gaseous SOBr, name: bromooxosulfur by B2GP-PLYP-D3(BJ)//ωB97X-D3(BJ) (remark: not checked against measurements; a ground state's spin is unsure) → adiabatic electron affinity 2.07 eV, anion vertical detachment energy 3.79 eV
gaseous Ir(Me-amd)(cod), name: (1,5-cyclooctadiene)(N,N'-dimethylacetamidinato)iridium by PBE0-D3(BJ)//ωB97X-D3(BJ) (remark: not checked against measurements; more diffuse functions might bind the anion more; the ion is at best metastable; a dipole-bound anion wouldn't show in this basis) → adiabatic electron affinity -0.22 eV
gaseous SbBr2, name: antimony dibromide by CCSD(T)//ωB97X-D3(BJ) (remark: not checked against measurements; a ground state's spin is unsure) → adiabatic electron affinity 1.99 eV, anion vertical detachment energy 3.52 eV
gaseous HfF4(PMe3), name: tetrafluoro(trimethylphosphine)hafnium by ωB97M-V//ωB97X-D3(BJ) (remark: not checked against measurements; the ion is at best metastable; a dipole-bound anion wouldn't show in this basis) → adiabatic electron affinity -0.21 eV
gaseous GeF(dmamp), name: (1-dimethylamino-2-methyl-2-propoxo)fluorogermanium by ωB97M-V//ωB97X-D3(BJ) (remark: not checked against measurements; the ion is at best metastable; a dipole-bound anion wouldn't show in this basis) → adiabatic electron affinity (the anion is rearranged) -0.18 eV
gaseous W(tBu)F4, name: (tert-butyl)tetrafluorotungsten by ωB97M-V//ωB97X-D3(BJ) (remark: not checked against measurements) → adiabatic electron affinity 1.99 eV
gaseous Rh(PH3), name: (phosphine)rhodium by r²SCAN-D4//ωB97X-D3(BJ) (remark: not checked against measurements; a ground state's spin is unsure; more diffuse functions might bind the anion more) → adiabatic electron affinity 0.51 eV, anion vertical detachment energy 0.49 eV
gaseous Sn(acac), name: (acetylacetonato)tin by r²SCAN-D4//ωB97X-D3(BJ) (remark: not checked against measurements; a ground state's spin is unsure) → adiabatic electron affinity 0.63 eV, anion vertical detachment energy 0.94 eV
gaseous Al(tBu)3, name: tris(tert-butyl)aluminium by B2GP-PLYP-D3(BJ)//ωB97X-D3(BJ) (remark: not checked against measurements) → adiabatic electron affinity 0.33 eV, anion vertical detachment energy 0.95 eV
gaseous BMe(NH2), name: amido(methyl)boron by r²SCAN-D4//ωB97X-D3(BJ) (remark: not checked against measurements; more diffuse functions might bind the anion more) → adiabatic electron affinity -0.17 eV, anion vertical detachment energy 0.02 eV
gaseous CH3NC(CH3)CHC(CH3)NH by ωB97M-V//ωB97X-D3(BJ) (remark: not checked against measurements) → adiabatic electron affinity 1.83 eV
gaseous SiMe2(tBu), name: (tert-butyl)dimethylsilicon by r²SCAN-D4//ωB97X-D3(BJ) (remark: this method's mean absolute error is over its lab check's limit) → adiabatic electron affinity 0.82 eV
gaseous AlMe2(CF3), name: dimethyl(trifluoromethyl)aluminium by ωB97M-V//ωB97X-D3(BJ) (remark: not checked against measurements) → adiabatic electron affinity 0.53 eV, anion vertical detachment energy 1.40 eV
gaseous S(O)H, name: hydridooxosulfur by B2GP-PLYP-D3(BJ)//ωB97X-D3(BJ) → adiabatic electron affinity 1.20 eV
gaseous SiH2FI, name: fluoroiodosilane by CCSD(T)//ωB97X-D3(BJ) (remark: not checked against measurements) → adiabatic electron affinity 0.39 eV, anion vertical detachment energy 2.29 eV
gaseous NO, name: nitric oxide by B2GP-PLYP-D3(BJ)//ωB97X-D3(BJ) → adiabatic electron affinity 0.06 eV